First-principles data

Crystal  Symmetry  Functional  Result
rhombohedral ScGa(BO3)2  R-3, rhombohedral  r²SCAN  density 4.16 g cm⁻³; formation energy ΔEcp relative to the most competing phases 0 meV/atom; cohesive energy per atom 6.44 eV per atom
cubic Ni2TiO4  Fd-3m, cubic  r2SCAN+U  density 5.23 g cm⁻³; formation energy ΔEcp relative to the most competing phases 3 meV/atom
triclinic BaCuO2(O2)  P-1, triclinic  r2SCAN+U  density 4.89 g cm⁻³; formation energy ΔEcp relative to the most competing phases 54 meV/atom
LiLuMg2Cd4Te8  P-3m1  r2SCAN+rVV10  density 5.41 g cm⁻³; cohesive energy per atom 3.04 eV per atom
orthorhombic RhSn  Pnma, orthorhombic  r²SCAN  density 9.81 g cm⁻³; formation energy ΔEcp relative to the most competing phases -58 meV/atom; cohesive energy per atom 4.84 eV per atom; total density of states (TDOS) at EF 0.39 per eV per atom
orthorhombic Cs2NaInAs2  Ibam, orthorhombic  r2SCAN+rVV10  density 4.68 g cm⁻³; formation energy ΔEcp relative to the most competing phases -72 meV/atom; cohesive energy per atom 2.60 eV per atom
monoclinic Ti4N3  P2/c, monoclinic  r²SCAN  density 5.13 g cm⁻³; formation energy ΔEcp relative to the most competing phases -3 meV/atom; cohesive energy per atom 6.50 eV per atom; total density of states (TDOS) at EF 0.44 per eV per atom
NdB2C2  P4/mbm  r²SCAN  density 5.69 g cm⁻³; formation energy ΔEcp relative to the most competing phases -94 meV/atom; total density of states (TDOS) at EF 0.18 per eV per atom
orthorhombic NaTlAl2(CN2)4  P21212, orthorhombic  r²SCAN  density 3.84 g cm⁻³; formation energy ΔEcp relative to the most competing phases 69 meV/atom; cohesive energy per atom 5.39 eV per atom
monoclinic InGa2Sb3  Cc, monoclinic  r2SCAN+rVV10  density 5.65 g cm⁻³; formation energy ΔEcp relative to the most competing phases 7 meV/atom; cohesive energy per atom 3.05 eV per atom
tetragonal Ca6BiO6  I4/mmm, tetragonal  rev-vdW-DF2  density 4.53 g cm⁻³; formation energy ΔEcp relative to the most competing phases 96 meV/atom; total density of states (TDOS) at EF 0.09 per eV per atom
infinite-layer SrFeO2  P4/mmm  r2SCAN+U  density 5.25 g cm⁻³; formation energy ΔEcp relative to the most competing phases 26 meV/atom